Q: What does r²SCAN give for HfNbMnFe (F-43m)?
A: The reflectance at 450 nm is 61 %, the reflectance at 550 nm is 57 %, the reflectance at 633 nm is 57 % and the reflectance at 650 nm is 57 %.

Q: What does r²SCAN give for YIrC (P4₂/mmc, No. 131)?
A: The reflectance at 450 nm is 44 %, the reflectance at 550 nm is 51 %, the reflectance at 633 nm is 50 % and the reflectance at 650 nm is 51 %.

Task: estimate the r²SCAN result for Rb₂BaBi₂O₇ (I4/mmm, No. 139).
Answer: reflectance at 450 nm 15 %, reflectance at 550 nm 14 %, reflectance at 633 nm 14 % and reflectance at 650 nm 13 %

Q: What does r²SCAN give for Au₂Ga₂Al (P6₃/mmc, No. 194)?
A: The reflectance at 450 nm is 69 %, the reflectance at 550 nm is 61 %, the reflectance at 633 nm is 58 % and the reflectance at 650 nm is 59 %.

Task: estimate the r²SCAN result for SrCuSn₂ (Cmcm, No. 63).
Answer: reflectance at 450 nm 45 %, reflectance at 550 nm 50 %, reflectance at 633 nm 49 % and reflectance at 650 nm 49 %

Task: estimate the r²SCAN result for CaInSn (P6₃/mmc, No. 194).
Answer: reflectance at 450 nm 57 %, reflectance at 550 nm 59 %, reflectance at 633 nm 58 % and reflectance at 650 nm 58 %

Q: What does r²SCAN+U give for NiIrO4 (I41md)?
A: The reflectance at 450 nm is 34 %, the reflectance at 550 nm is 41 %, the reflectance at 633 nm is 43 % and the reflectance at 650 nm is 45 %.

Task: estimate the r²SCAN result for Mg₃PdAl₃Si₂ (P6̄2m, No. 189).
Answer: reflectance at 450 nm 58 %, reflectance at 550 nm 55 %, reflectance at 633 nm 64 % and reflectance at 650 nm 64 %

Task: estimate the r²SCAN result for YMg₄Pt₁₅ (P4/mmm, No. 123).
Answer: reflectance at 450 nm 64 %, reflectance at 550 nm 64 %, reflectance at 633 nm 58 % and reflectance at 650 nm 58 %

Q: What does r²SCAN give for Dy4Ni13C4 (Cmmm)?
A: The reflectance at 450 nm is 49 %, the reflectance at 550 nm is 51 %, the reflectance at 633 nm is 55 % and the reflectance at 650 nm is 54 %.

Q: What does r²SCAN give for Ca₄PtIn (C2/c, No. 15)?
A: The reflectance at 450 nm is 55 %, the reflectance at 550 nm is 61 %, the reflectance at 633 nm is 63 % and the reflectance at 650 nm is 63 %.

Q: What does r²SCAN give for CaCu6Ga12 (R-3m)?
A: The reflectance at 450 nm is 77 %, the reflectance at 550 nm is 79 %, the reflectance at 633 nm is 80 % and the reflectance at 650 nm is 80 %.